DFT results

the gas-phase ligand exchange HfF4 + AlI3 → HfF3I + AlFI2
functional: collision-limit rate theory on r2SCAN-D4//ωB97X-D3(BJ)
remark: not checked against measurements; no saddle was found, and the real rate may be far lower; the pair may be trapped as a complex
log10 of an upper limit on the rate constant (cm³ molecule⁻¹ s⁻¹) at 100 °C in the high-pressure limit: -9.8
log10 of an upper limit on the rate constant (cm³ molecule⁻¹ s⁻¹) at 200 °C in the high-pressure limit: -9.8
log10 of an upper limit on the rate constant (cm³ molecule⁻¹ s⁻¹) at 300 °C in the high-pressure limit: -9.7
log10 of an upper limit on the rate constant (cm³ molecule⁻¹ s⁻¹) at 400 °C in the high-pressure limit: -9.7

reaction HCl + Al(OH)2(SbH2)(H2O) → AlCl(OH)2(H2O) + SbH3 in aqueous solution, undissociated solutes at 1 mol L⁻¹ in pure water, no explicit solvent molecules
functional: LC-ωPBE-D3(BJ)/SMD//B3LYP-D4
remark: checked against only a few measurements
free energy of reaction ΔGr (T = 25 °C): -117.5 kJ/mol

CCHCH2CCCHCHC* → CHCCCH2CHC* + CHC* on Rh(211)
functional: r2SCAN+rVV10//rev-vdW-DF2
remark: the same calculation in rev-vdW-DF2 missed its lab check; the slab's lower magnetic state isn't used
forward barrier Ea,fwd, referenced to the adsorbed reactant: 1.35 eV

Ta(NH)Br2 adsorbed on the N-terminated (10-11) surface of ε-TaN
functional: r2SCAN+rVV10//rev-vdW-DF2
remark: the same calculation in rev-vdW-DF2 missed its lab check
formation energy relative to Ta(s), HBr(g), NH3(g) and H2(g): -6.23 eV

amorphous oxide with a metal composition of In:Ga:Zn = 3:1:1, Zn atom (bonded to 4 O; 3.90 Å from the defect) at interstitial H (charge -1; as H on metal; nearest metals Ga at 1.7 Å, In at 1.8 Å, Zn at 2.7 Å, In at 3.2 Å and In at 3.3 Å)
functional: LAK on r2SCAN geometries
remark: such values missed their lab check; a learned potential made the glass; usually not the lowest form at this charge
QCC C_Q for Zn-67: 26.3 MHz

the aqueous cleavage of the Ge-O bond of GeF3-OSiH3 (a cluster model of SiGe's oxide) by H2O2 (keeping its O-O bond), 3 further explicit waters, etchant at 1 mol/L, associative path
functional: LC-ωPBE-D3(BJ)/SMD//B3LYP-D4
remark: this method missed its lab check
ΔGRC relative to isolated reactants (T = 25 °C): 36.4 kJ/mol
relative Gibbs energy of intermediate 1 (adduct, 25 °C, separated reactants = 0): -4.8 kJ/mol
ΔG‡(TS2) with respect to the separated reactants for Ge–O bond formation at 25 °C: 4.4 kJ/mol
Gibbs free energy of the second intermediate (adduct) relative to the separated reactants at 25 °C: -12.9 kJ/mol
free energy of adduct intermediate IM3 with respect to the isolated reactants at 25 °C: -17.5 kJ/mol
relative Gibbs energy of TS4 (Ge-O bond breaking, 25 °C, separated reactants set to zero): 17.9 kJ/mol

the gas-phase reaction Mg(OtBu)2 → Mg(OH)(OtBu) + Me2C=CH2
functional: ωB97M(2)//PBE0-D3(BJ)
remark: not checked against measurements
enthalpy of activation at 298 K (one step): 263.4 kJ/mol

otherwise H-terminated Si(110), reaction GeH3CH3(g) → GeH2CH3* + H* (dissociative adsorption) at two bonded surface atoms (bare Si and bare Si), 1.25 nm² simulation cell
functional: transition-state theory on r2SCAN+rVV10
remark: this method missed its lab check on barriers
log10 r (r in s⁻¹ per free site), from the gas phase at 1 Torr and 400 °C: 2.1
log10 r (r in s⁻¹ per free site), from the gas phase at 1 Torr and 600 °C: 2.0
log10 r (r in s⁻¹ per free site), from the gas phase at 1 Torr and 800 °C: 2.0
log10 r (r in s⁻¹ per free site), from the gas phase at 1 Torr and 1000 °C: 2.1
lg(k/s⁻¹), adsorbed state → TS, at 400 °C: 9.4
lg(k/s⁻¹), adsorbed state → TS, at 600 °C: 10.1

Al2CaSi2 (P-3m1, No. 164), r2SCAN-relaxed structure
functional: PBEsol + Boltzmann transport with a constant mean free path
remark: not checked against measurements
three-axis-averaged transverse orbital Δρ/ρ(0) at Bℓ = 100 T nm (ℓ the mean free path): 2.6 %
three-axis-averaged transverse orbital Δρ/ρ(0) at Bℓ = 1000 T nm (ℓ the mean free path): 85 %
relative resistivity change from orbital motion in a longitudinal magnetic field, averaged over three axes at Bℓ = 100 T nm: 0.79 %
relative resistivity change from orbital motion in a longitudinal magnetic field, averaged over three axes at Bℓ = 1000 T nm: 13 %

Sb adatom on freestanding monolayer 1T-PtS2
functional: r2SCAN+rVV10
remark: not checked against measurements
binding energy of the free neutral atom to the sheet (positive if bound): 1.07 eV

gas-phase reaction Hf(CH3)2Cp2 + cyclo[OSiH2OSiH2] → Hf(OSiH2OSiH2CH3)(CH3)Cp2, second reactant: a molecular model of a siloxane ring of two Si; surface modeled: silica
functional: PBE0-D3(BJ)//ωB97X-D3(BJ)
remark: not checked against measurements
enthalpy change from reactants to products at 298 K: -218.5 kJ/mol

OH-terminated amorphous SiO2 (4.1 OH nm⁻²), reaction O-H* + Hf(NEtMe)4 → O-Hf(NEtMe)3* + HNEtMe (Hf(NEtMe)4 = tetrakis(ethylmethylamido)hafnium) at a full inhibitor layer of acetic acid (bound by AcOH + OH* → C2H3O2* + H2O; 3.4 per nm²), 1.45 nm² periodic slab model
functional: optB88-vdW//r2SCAN+rVV10
remark: not checked against measurements; one patch of a glass that a learned potential made; the slab has a lower form
reaction energy from the separated reactants to the adsorbed products: -1.40 eV
ΔE_rxn (separated reactants → separated products): -1.24 eV

the gas-phase insertion GaF3 + SiF2 → Ga(SiF3)F2
functional: PBE0-D3(BJ)//ωB97X-D3(BJ)
enthalpy change from reactants to products at 298 K: -241.8 kJ/mol

InGaZnO4 (amorphous, quench rate = 270 K/ps), Zn atom (with a share of the trapped electrons; neighbours O at 1.91, 2.00 and 2.36 Å; nearest metal Zn at 2.50 Å; 1.67 Å from the defect) at an O vacancy holding one H (charge -1; as H on metal; the missing O was bonded to 1 In, 1 Ga and 2 Zn; nearest metals Zn at 1.7 Å, Zn at 1.8 Å, Ga at 1.8 Å, In at 2.6 Å and Zn at 3.3 Å)
functional: LAK on r2SCAN geometries
remark: such values missed their lab check; a learned potential made the glass; it may ionize in a larger cell; metals trap two of the electrons, and in HSE06 such forms are almost never as stable as charge +1
QCC C_Q for Zn-67: 33.3 MHz
ηQ: 0.77

reaction MoO2Br2(g) + 1/2 chd(g) → Mo(s) + 1/3 C6H6(g) + CO2(g) + 2 HBr(g), chd: 1,3-cyclohexadiene
functional: RPBE//rev-vdW-DF2
remark: this method missed its lab check, putting depositions too far uphill
electronic contribution to the reaction energy: 1.60 eV
reaction free energy at 200 °C with each gas at 1 bar: 0.33 eV
reaction free energy at 300 °C with each gas at 1 bar: 0.10 eV
reaction free energy at 400 °C with each gas at 1 bar: -0.13 eV

V_O in a-In-Ga-Zn-O (In:Ga:Zn = 10:1:1), model 4 (177 atoms/cell), Fermi level at EC, reservoir ½O2
functional: r²SCAN
remark: a learned potential made the glass; not checked against measurements; the neutral vacancy may ionise in a larger cell
min. E_f over sites (charge state 0): 2.48 eV

amorphous oxide with a metal composition of In:Ga:Zn = 3:1:2, In atom (neighbours O at 2.11, 2.13, 2.30, 2.32 and 2.33 Å; H at 1.82 Å; nearest metal Zn at 3.03 Å; 1.82 Å from the defect) at an O vacancy holding two H (charge 0; as two H on metals; the missing O was bonded to 4 In; nearest metals In at 1.9 Å, In at 2.2 Å, In at 2.4 Å, In at 2.4 Å and Ga at 3.4 Å)
functional: r²SCAN
remark: not checked against measurements; a learned potential made the glass; with the core hole its sign may differ
In 1s binding energy shift without final-state effects, relative to the In average in the defect-free film: 0.39 eV
initial-state In 1s core-level binding energy shift relative to the same atom in the defect-free structure: 0.05 eV

OH-covered wurtzite ZnO(0001) with 5.6 bridging OH groups per nm², reaction O-H* + Sn(OMe)4 → O-Sn(OMe)3* + MeOH (first ligand exchange), 1.08 nm² simulation cell
functional: RPBE//r2SCAN+rVV10
remark: r2SCAN+rVV10 missed its lab check on barriers; other bonds change too; the polar slab has an unscreened field
surface reaction barrier from the adsorbed reactant, E_act: 0.18 eV
overall energy barrier including desorption (largest rise from any state to a later one): 0.18 eV

amorphous oxide with a metal composition of In:Ga:Zn = 4:2:3, O atom (bonded to 2 In and 1 Ga; 3.39 Å from the defect) at an O vacancy (charge 0; the missing O was bonded to 1 In and 2 Ga; nearest metals Ga at 1.5 Å, In at 1.7 Å, Ga at 2.9 Å, In at 3.0 Å and Zn at 3.2 Å)
functional: r²SCAN
remark: such values missed their lab check; a learned potential made the glass
electric quadrupole coupling constant C_Q of the O-17 nucleus: 4.42 MHz
ηQ: 0.55

alpha-Al2O3 (R-3c), Sb on Al's site, charge +1, spin 1/2, about C3 symmetry, nucleus: O with 3 Al at 1.85 to 1.97 Å and 1 Sb at 2.04 Å, 2.04 Å from the atom with the most spin, mean of 3 alike
functional: PBEsol on HSE06 geometries
remark: this charge is never the stable one
¹⁷O A_iso: -103 MHz
axial component of the ¹⁷O hyperfine tensor, (A∥ − A_iso)/2: -25.4 MHz
oxygen-17 quadrupole coupling constant (QCC): 2.53 MHz
N↑ − N↓ in the atom's Voronoi cell: 0.152 electrons

zinc-blende GeSi (F-43m), Ga on Ge's site, ordered model, charge -1, no free-carrier scattering, 1e20 defects/cm³
functional: r2SCAN + T-matrix and Boltzmann transport
remark: this method missed its lab check on dopants that give free carriers; the real, disordered material conducts heat much less well
κph at T = 200 K: 171 W/m·K
κph at T = 400 K: 87.2 W/m·K
κph at T = 600 K: 57.5 W/m·K

gaseous GaMe2(O2CH)
functional: PBE0-D3(BJ)
μ: 0.44 D
energy of the highest occupied molecular orbital: -8.00 eV
theoretical frontier orbital energy gap: 7.72 eV
zero point energy: 252.0 kJ/mol
entropy at 298 K and standard pressure: 383 J/(mol K)
harmonic wavenumber of the most intense infrared absorption: 1632 cm^-1

P–Sn pair (neutral atoms, isolated), most stable electronic state found, E = 0 for the dissociated atoms
functional: scalar-relativistic MP2
remark: not checked against measurements
interatomic potential at 2 Å: -1.784 eV
interatomic potential at 2.2 Å: -2.521 eV

bare Ru(0001), bis(ethylcyclopentadienyl)ruthenium adsorbed on a full inhibitor layer of methanesulfonic acid (bound by MeSO3H → CH3SO3* + ½ H2; 5.7 per nm²), 1.57 nm² cell, gas at 10 Pa
functional: transition-state theory on optB88-vdW//r2SCAN+rVV10
remark: not checked against measurements; the reference layer relaxed to a lower form; with estimated vibrations
common logarithm of the fraction of sites occupied by the intact molecule at equilibrium at 250 °C, disregarding reactions: -5.8

bare (110) face of tungsten, reaction Mo(MeCp)(CO)2(NO) → Mo(MeCp)(CO)(NO)* + CO* (Mo(MeCp)(CO)2(NO) = dicarbonyl(methylcyclopentadienyl)(nitrosyl)molybdenum), surface cell area 1.13 nm², p = 10 Pa
functional: transition-state theory on rev-vdW-DF2//r2SCAN+rVV10
remark: this method missed its lab check on sticking probabilities; the adsorbed molecule has a nearly broken bond; the product can fall back, so it assumes a further step that takes 1 s; with estimated vibrations
log10 of the net turnover frequency in s⁻¹ at 150 °C, neglecting competing reactions: -1.2
log10 of the net turnover frequency in s⁻¹ at 250 °C, neglecting competing reactions: -1.0
log10 of the net turnover frequency in s⁻¹ at 350 °C, neglecting competing reactions: -0.9
log10 of the net turnover frequency in s⁻¹ at 450 °C, neglecting competing reactions: -0.9

IrSi (Pnma, No. 62), C bound to the Si vacancy, C adjacent to 4 Ir
functional: r²SCAN
remark: not checked against measurements
Eb of interstitial C to the vacancy (no ZPE, Eb > 0 for attraction): 1.86 eV
Eb of interstitial C to the vacancy (with ZPE, Eb > 0 for attraction): 1.88 eV

hydroxyl-covered monoclinic HfO2(-111) with OH densities of 2.3 nm⁻² (terminal) and 2.3 nm⁻² (bridging), N atom (in C10H24MoN3; bonded to C and Mo) of the adsorbed product of the step O-H* + Mo(NtBu)2(NMe2)2 → O-Mo(NtBu)2(NMe2)* + HNMe2, 0.76 nm⁻² coverage
functional: r2SCAN ΔSCF on r2SCAN+rVV10 geometries
remark: its lab check passed, but had no case like this; the product may have lower forms
binding energy Eb of the nitrogen 1s level with respect to the vacuum level of the surface without adsorbates (calibrated to one measured line): 402.62 eV

aqueous [Cd(C5H7O2)(H2O)5]⁺, pentagonal bipyramidal, singlet, ligand bound by 2 carbonyl O; ligand, in any protonation state: acetylacetonate
functional: ωB97M-V/SMD//B3LYP-D4 with no outer waters
energy of the highest occupied molecular orbital: -8.681 eV
LUMO energy (may be a diffuse state): 0.409 eV
implicit solvation energy: -296.5 kJ/mol
total dipole moment (COM origin): 6.11 D

β-N4Si3, Si–O complex (Si(N)–O(N)), lowest-energy structure taken separately for each charge
functional: HSE06
remark: not checked against measurements
relaxation volume of the defect with charge -1, electron chemical potential at the VBM: 16.6 Å^3
ΔV_rel (q = -1, EF = EC): 14.4 Å^3

bare, unpassivated (100) TiN, Si atom (bonded to N and 3 C) of intact adsorbed trimethyl(pyrrolidino)silane, 0.86 nm⁻² coverage
functional: RPBE ΔSCF on r2SCAN+rVV10 geometries
remark: not checked against measurements; the hole is probably overscreened in this small cell
core-level Si 2p3/2 binding-energy shift (relative to Si bonded to N and 3 C in gaseous SiMe3(NC4H8), after adding the adsorbate-free surface's work function): -0.64 eV

reaction Al(Me-amd)* → Al* + Me-amd* on Al/Co-terminated CoAl(110), Me-amd: N,N'-dimethylacetamidinate
functional: rev-vdW-DF2
remark: this method puts whole depositions too far uphill
ΔrE for separately adsorbed species: 0.58 eV

zinc blende InP, Pb-on-In substitution, q = +1, n_def = 1 × 10²⁰ cm⁻³, no scattering by free carriers
functional: r2SCAN + T-matrix and Boltzmann transport
remark: this method missed its lab check on dopants that give free carriers; the defect's scattering is probably a little low
lattice contribution to thermal conductivity at 300 K including boundary scattering with Lb = 20 nm: 4.07 W/m·K
lattice contribution to thermal conductivity at 300 K including boundary scattering with Lb = 100 nm: 9.29 W/m·K
lattice contribution to thermal conductivity at 300 K including boundary scattering with Lb = 1000 nm: 18.0 W/m·K